{"formula": "uncovered (0001) face of ruthenium", "case": "surface Ru atom (bonded to 9 Ru, and to 2 C and Pt of the adsorbate; 0.2 Å above the adsorbate-free surface's top heavy atom) beside intact adsorbed Pt(MeCp)Me3, surface coverage 0.99 nm⁻²", "xc": "RPBE ΔSCF on r²SCAN+rVV10 geometries", "remark": "its lab check passed, but had no case like this; partly dissociated, with a bond stretched by over 18%; at best metastable, as a reacted form is lower", "ruthenium 3d5/2 electron binding energy below the Fermi level after calibration against a single experimental peak [eV]": 279.79, "Ru 3d5/2 binding energy shift relative to the substrate peak [eV]": -0.20}